DFT results

ordered Mg0.25Zn0.75Cu in P4/mmm by r2SCAN meta-GGA -> states at the Fermi level 0.25 per eV per atom
Ca6Pt2Ag in Immm by r2SCAN meta-GGA -> resistivity times mean free path along worst axis 29.0 ×10⁻¹⁶ Ω m²